Simulation summary

Compound & Symmetry & System & Functional & Remark & Result \\
\hline
atomic F adlayer on the Si-terminated NiSi$_{2}$(111) surface & - & 9.8 fluorine atoms per square nanometer & BEEF-vdW on rescaled rev-vdW-DF2 geometries & the same calculation in rev-vdW-DF2 missed its lab check on pure metals; metastable, as a structure with another adatom moved lies lower & E$_{ads}$ per F atom vs. gas-phase HF − ½ H$_{2}$, negative when exothermic -1.17 eV \\
rhombohedral ZnInGaO$_{4}$ & R3m, no. 160 & point defect Mg$_{\mathrm{Ga}}$, ordered host, defect in charge state -1 & r2SCAN + T-matrix & not checked against measurements; the defect's scattering is probably a little low; a charged defect's resonance can depend on the cell's size; the real, disordered material conducts heat much less well & lowest resonant phonon-scattering frequency, sharp or broad, from the scattering phase shifts 2.6 THz \\
inward diffusion of F at the Si/Ti-terminated C54-TiSi2(131) surface & - & axes a < b < c, the most weakly bound atom of an adsorbed layer of 9.5 F atoms/nm² (7 per cell), with the others left on the surface, from its most stable site on the surface to that up to 2.15 Å deep & rev-vdW-DF2 + harmonic transition-state theory & not checked against measurements; metastable, as a structure with a displaced host atom lies lower; rough, as the saddle is mainly a motion of other atoms; the saddle leads to a state with another adatom moved & common logarithm of the first-order rate constant (s⁻¹) at 200 °C -21.0; common logarithm of the first-order rate constant (s⁻¹) at 300 °C -15.2; common logarithm of the first-order rate constant (s⁻¹) at 400 °C -11.1 \\
indium zinc oxide (amorphous, 1 In per 2 Zn) & - & Zn atom (bonded to 4 O; to 5 O without the defect; 3.97 Å from the defect) at interstitial H (charge -1; as H on metal; nearest metals In at 1.8 Å, Zn at 1.9 Å, Zn at 2.1 Å, In at 2.9 Å and In at 2.9 Å) & LAK on r2SCAN geometries & such values missed their lab check; a learned potential made the glass; usually not the lowest form at this charge & C_Q (e²qQ/h) of ⁶⁷Zn -22.1 MHz \\